Compound; Space group; System; Method; Remark; Result
Cs4TlBi3; Pmm2, no. 25; Tl_Bi⁰ (site 2 of 3), supercell of 32 atoms; r2SCAN+SOC; -; density of states within about 0.4 eV of the Fermi energy 0.449 states/eV per atom
YCo2Zn10; C2/m, no. 12; Zn_Co⁰, supercell of 26 atoms; PBEsol+DMFT; -; "largest lasting magnetic moment of any d shell in the paramagnetic regime 0.597 Bohr magnetons; highest instantaneous on-site magnetic moment of the d electrons 1.443 Bohr magnetons"
InGa3N4; I-42m; neutral Ga-on-In antisite, 32-atom cell, from the pure elements; PET-MAD-S 1.6 (machine-learned potential); -; formation energy E_f -1.09 eV
LiMnBO3; P-6; neutral O vacancy (site 1 of 3), 36-atom cell; HSE12s; not the ground state; "theoretical widest gap in the density of states around E_F 2.992 eV; theoretical occupied-unoccupied gap 2.992 eV; total spin moment m_s of the cell 30 Bohr magnetons; largest single-site spin moment (m_max) 4.403 Bohr magnetons"
MgF2; -; (110) film, about 10 Å thick; rVV10; -; E_vac − E_CBM 3.24 eV
CsMgTlTe2; C2/m; (010) surface, 7.0 Å film; GGA-PBEsol; -; E_vac − E_CBM 2.35 eV
W3MoRu12; Pmm2; neutral Ru-on-W antisite (site 1 of 3), 32-atom cell; r2SCAN+SOC; -; density of states within about 0.4 eV of the Fermi energy 0.892 states/eV per atom
Ta2NbWRu2; Cmmm, no. 65; -; HSE; doubtful: it includes the strain energy of another functional's geometry; formation enthalpy -0.42 eV atom⁻¹
LaZnGa3; P-1, no. 2; V_Ga⁰ (5-fold site), supercell of 30 atoms; r²SCAN; -; density of states within about 0.4 eV of the Fermi energy 0.337 states/eV per atom
LiCl2; P-1; -; r²SCAN; doubtful: it relaxed to a cell whose proportions differ from the given one's by over 8%; volume per atom 23.8 Å³ per atom
PdGa5; I4/mcm; Ni substituting for Pd, 1 in 4; r2SCAN+rVV10; doubtful: it includes the strain energy of another functional's geometry; energy of substitution 0.40 eV
RhGa4Al; I4/mcm, no. 140; Fe_Al, 25% Fe-doped; DFT-LDA; -; "density of states within about 0.4 eV of the Fermi energy 0.440 states/eV per atom; spin polarization near the Fermi level -11.97 %; total spin moment m_s of the cell 1.998 Bohr magnetons; largest single-site spin moment (m_max) 1.819 Bohr magnetons"
chalcopyrite CdSnP2; I-42d, no. 122; -; HSEsol; -; volume per atom 24.8 Å³ per atom
WPtCu; P4/nmm, no. 129; H_i⁰, vs. pure elements, 54 atoms/cell; HSE; doubtful: it includes the strain energy of another functional's geometry; formation energy E_f 0.14 eV
Sn2Si3; I-4m2, no. 119; -; r2SCAN+rVV10; -; formation enthalpy 0.15 eV atom⁻¹
Nb3Sb2Te5; I-43m; P substituting for Te (4-fold site), 1 in 20; r2SCAN+D3(BJ)-ATM; -; energy of substitution 1.36 eV
SrRh2O6; P-31m, no. 162; Sr_i⁰, supercell of 27 atoms; MS-B86bl; -; "density of states within about 0.4 eV of the Fermi energy 0.518 states/eV per atom; spin polarization near the Fermi level -30.23 %; total spin moment m_s of the cell 9.832 Bohr magnetons; largest single-site spin moment (m_max) 0.854 Bohr magnetons"
USeO5; P2_1/m, no. 11; free-standing 2D crystal, 1L; rVV10; -; formation enthalpy -2.12 eV atom⁻¹
CdHg5Te6; P31m, no. 157; -; vdW-DF-cx; doubtful: it includes the strain energy of another functional's geometry; formation energy referenced to the P63mc phases of HgTe and CdTe 2.006 meV/atom
Hf3Ru2Pd; -; slab model of the (101) surface, roughly 12 Å in thickness, corresponding to a {310} face of the cubic parent; HSE; -; density of states within about 0.2 eV of the Fermi energy 0.468 states/eV per atom
Ta4NbCN4; P3m1, no. 156; Mo_Nb, 1 of 4 replaced; LAK; -; density of states within about 0.4 eV of the Fermi energy 0.263 states/eV per atom
KLiTe; P4/nmm; -; HSE; doubtful; orientationally averaged effective hole mass (harmonic average) 0.651 mₑ
LiSeAsS; Cm, no. 8; Si_As, 12.5% Si-doped; r²SCAN; -; theoretical occupied-unoccupied gap 0.000 eV
Rb2NaRhBr6; P-3m1, no. 164; (11-20) facet, 11.0 Å thick film; r²SCAN; -; theoretical lowest direct bandgap 1.502 eV